First-principles data

Task: estimate the DFT-PBE result for Al3AsP2 (P3m1, no. 156) (remark: without LO-TO splitting).
Answer: top zone-centre optical mode 427 cm⁻¹

Task: estimate the DFT-PBE result for WMoRuO9 (P4mm) (-1% biaxial strain in the (110) plane) (remark: doubtful).
Answer: density of states within about 0.4 eV of the Fermi energy 0.295 states/eV per atom